formula & symmetry & system & functional & result \\
\hline
NiCu4 & C2/m & +1% biaxial strain in the (100) plane & MEAM (force field) & energy relative to the unstrained cell 1.710 meV/atom; mean in-plane stress, positive in tension 2.342 GPa \\
Ti3CrCN3 & Cm & - & r2SCAN meta-GGA & shortest distance from Ti to its first shell of neighbours 2.060 Å; longest distance from Ti to its first shell of neighbours 2.171 Å \\